Compound; Symmetry; Functional; Bader charge on Se [e]
LiAsSe2; Pnma; r2SCAN; -0.76